DFT results

| Formula | Space group | Case | Method | Remark | Result |
|---|---|---|---|---|---|
| GaSb | F-43m | interstitial Cu at the Ga core of the 30° Shockley partial, Burgers vector 1/6⟨112⟩, line along ⟨110⟩, glide plane (111), core structure: glide set, with its core atoms paired along the line, one defect per 17.3 Å of line | DFT-r2SCAN | this method missed its lab check in Si; includes the potential of a charged line, which depends on the cell | binding energy to the dislocation in charge state +1 (positive = attractive) 0.49 eV |
| W at a Si site of the [001] Σ5 (310) symmetric tilt grain boundary in C1 (CaF2-type) NiSi₂ | - | areal solute density 1/0.92 nm⁻² | RPBE | not checked against measurements; may depend strongly on the coverage; the fracture surfaces are metastable; the cut leaves faces that lie above the crystal's plain ones | Rice-Wang change in cleavage work per impurity atom (negative when embrittling), impurity at its minimum-energy site on either cleaved surface 0.62 eV |
| near-interfacial H_i defect in a heterostructure of HfO₂/SiO₂ on Si₀.₇₅Ge₀.₂₅(001) epitaxially strained to Si | - | 1.3 Å from the upper (001) face of Si₀.₇₅Ge₀.₂₅, interface 1, into amorphous SiO₂, bonded to 1 Si (charge +1) or 1 Si (charge -1) | HISS | one site in one model; its rebonding leaves an atom further out short of a bond; not converged with the cell's size; the same calculation in HSE06 missed its lab check | effective Hubbard correlation energy U of the defect at charge 0 -0.16 eV |
| Pd | Fm-3m | interstitial Ar, another low site, Ar takes a site of Pd and pushes that atom out, Ar next to 13 Pd, host Pd displaced off the lattice sites, 0.06 Å from the nearest ideal Pd site | DFT-r2SCAN | run without spin, though r2SCAN would give the crystal moments | closest Ar-Pd contact 2.88 angstrom |